{"compound": "HfO2", "space_group": "No. 29", "system": "complex of Ti substituting for Hf and an O vacancy defect, charge -2, spin 1, on the O site with 4 Hf at a mean 2.18 Å, about C1 symmetry, nucleus: Hf with 7 O at 2.05 to 2.23 Å, 3.5 Å from the atom with the most spin", "method": "HSE06 hybrid DFT", "remark": "hardly checked against measurements for such a metal; the electron may be partly the host's own; the isotropic part lacks core polarization", "isotropic hyperfine coupling constant of ¹⁷⁷Hf [MHz]": 5.01, "axial part (A∥ − A_iso)/2 of the ¹⁷⁷Hf hyperfine tensor [MHz]": -0.15}